First-principles data

wurtzite CdSe (P63mc), W on Cd's site / r2SCAN+rVV10 (remark: the spin is unsure) / number of unpaired electrons in the +2 charge state 2 / number of unpaired electrons in the +1 charge state 3 / on-site magnetic moment of W in the +2 charge state, integrated over the PAW sphere 1.55 μ_B / on-site magnetic moment of W in the +1 charge state, integrated over the PAW sphere 2.20 μ_B
orthorhombic SrBi₂Ta₂O₉ (Cmc2₁), indium atom occupying a strontium lattice site / DFT-r2SCAN / number of unpaired electrons in the +1 charge state 0.0 / number of unpaired electrons in the 0 charge state 1 / number of unpaired electrons in the -1 charge state 0.0
rhombohedral MoS₂, silicon atom occupying a sulfur lattice site, 3a site, CN = 3 (Mo), d_avg = 2.40 Å / r2SCAN+rVV10 (remark: a lower state may be missing) / number of unpaired electrons in the 0 charge state 0.0 / number of unpaired electrons in the -1 charge state 1 / number of unpaired electrons in the -2 charge state 0.0 / on-site magnetic moment of Si in the -1 charge state, integrated over the PAW sphere 0.24 μ_B
ordered Hf₀.₅Zr₀.₅O₂ (P2₁), fluorine interstitial defect, ordered phase of the alloy / DFT-r2SCAN (remark: the spin is unsure; a lower state may be missing; the guest may have taken a host atom's site) / number of unpaired electrons in the +3 charge state 0.0 / number of unpaired electrons in the +2 charge state 1 / number of unpaired electrons in the +1 charge state 0.0 / on-site magnetic moment of F in the +2 charge state, integrated over the PAW sphere 0.00 μ_B
zinc blende BP (F4̄3m), chromium atom occupying a boron lattice site / DFT-r2SCAN / number of unpaired electrons in the +1 charge state 2 / number of unpaired electrons in the 0 charge state 3 / on-site magnetic moment of Cr in the +1 charge state, integrated over the PAW sphere 1.97 μ_B / on-site magnetic moment of Cr in the 0 charge state, integrated over the PAW sphere 2.32 μ_B
rutile GeO2 (P42/mnm), Na on Ge's site / DFT-r2SCAN / number of unpaired electrons in the -2 charge state 1 / number of unpaired electrons in the -3 charge state 0.0
zinc-blende CdS (F-43m), Si on S's site / DFT-r2SCAN (remark: the spin is unsure) / number of unpaired electrons in the +4 charge state 0.0 / number of unpaired electrons in the +2 charge state 0.0 / number of unpaired electrons in the -1 charge state 1 / on-site magnetic moment of Si in the -1 charge state, integrated over the PAW sphere 0.19 μ_B
4H-SiC (P63mc), interstitial Fe / DFT-r2SCAN (remark: a lower state may be missing) / number of unpaired electrons in the +2 charge state 0.0 / number of unpaired electrons in the 0 charge state 2 / number of unpaired electrons in the -1 charge state 1 / number of unpaired electrons in the -2 charge state 0.0 / on-site magnetic moment of Fe in the 0 charge state, integrated over the PAW sphere 1.48 μ_B / on-site magnetic moment of Fe in the -1 charge state, integrated over the PAW sphere 0.82 μ_B
YAG (Y₃Al₅O₁₂) (Ia3̄d), magnesium atom occupying an aluminum lattice site, 16a site, CN = 6 (O), d_avg = 1.92 Å / DFT-r2SCAN / number of unpaired electrons in the +1 charge state 0.0 / number of unpaired electrons in the 0 charge state 1 / number of unpaired electrons in the -1 charge state 0.0
anatase TiO2 (I41/amd), Mn on Ti's site / DFT-r2SCAN / number of unpaired electrons in the +3 charge state 2 / number of unpaired electrons in the 0 charge state 3 / number of unpaired electrons in the -1 charge state 4 / on-site magnetic moment of Mn in the +3 charge state, integrated over the PAW sphere 1.60 μ_B / on-site magnetic moment of Mn in the 0 charge state, integrated over the PAW sphere 2.77 μ_B / on-site magnetic moment of Mn in the -1 charge state, integrated over the PAW sphere 3.57 μ_B
w-InN, molybdenum interstitial defect / DFT-r2SCAN (remark: the spin is unsure; a lower state may be missing) / number of unpaired electrons in the +5 charge state 1
ZnInGaO₄ (R3m), manganese interstitial defect / DFT-r2SCAN (remark: a lower state may be missing; the guest may have taken a host atom's site) / number of unpaired electrons in the +4 charge state 3 / number of unpaired electrons in the +3 charge state 4 / on-site magnetic moment of Mn in the +4 charge state, integrated over the PAW sphere 2.78 μ_B / on-site magnetic moment of Mn in the +3 charge state, integrated over the PAW sphere 3.63 μ_B